Calculated properties

HSE06 on r2SCAN geometries run on low-density a-InGaZnO4 (ρ = 5.24 g/cm³), Ga atom (neighbours O at 1.86, 1.88 and 1.88 Å; H at 1.57 Å; nearest metal Zn at 2.96 Å; 1.57 Å from the defect) at an O vacancy holding one H (charge 0; as H on metal; the missing O was bonded to 2 Ga and 2 Zn; nearest metals Ga at 1.7 Å, Zn at 2.5 Å, Ga at 2.9 Å, In at 3.3 Å and Zn at 3.5 Å) (remark: a learned potential made the glass; this form is never the stable one in HSE06) finished: site-projected s spin magnetisation (PAW sphere) = 0.003 electrons, p-electron spin moment of the atom within its PAW sphere = 0.004 electrons, net spin of d character in the atom's projector augmented-wave sphere = 0.001 electrons